LDA predicts that monoclinic Li2LaYTe4 in P2/m, No. 10 has a formation energy of -1.3 eV per atom.